Computed values

Formula, Case, Theory, Remark, Result
"HfO2(-111) (monoclinic, hydroxylated, 2.3 terminal OH nm⁻² + 2.3 bridging OH nm⁻²)", "N atom (in C4H12N2Zr; bonded to 2 C and Zr) of the adsorbed product of the step O-H* + O-Zr(NMe2)3* → (O)2Zr(NMe2)2* + HNMe2 (earlier: Zr(NMe2)4 binds at O-H and loses NMe2 as HNMe2), coverage 0.76 per nm²", HSE06 ΔSCF on r2SCAN+rVV10 geometries, not checked against measurements; the product may have lower forms, core-level N 1s binding-energy shift (relative to N bonded to 2 C and Zr in gaseous Zr(NMe2)4) -0.23 eV
α-cristobalite SiO2(101) surface with 4.9 single silanol groups per nm², "N atom (in C4H12NO3Si; bonded to 2 C and Si; accepting an H bond from O) of the adsorbed product of the step O-SiMe2(NMe2)* + O3 → O-SiMe(NMe2)(OOOMe)* (earlier: SiMe2(NMe2)2 binds at O-H and loses NMe2 as HNMe2), coverage 0.61 per nm²", HSE06 ΔSCF on r2SCAN+rVV10 geometries, not checked against measurements; the product may have lower forms, core-level N 1s binding-energy shift (relative to N bonded to 2 C and Si in gaseous SiMe2(NMe2)2) 0.88 eV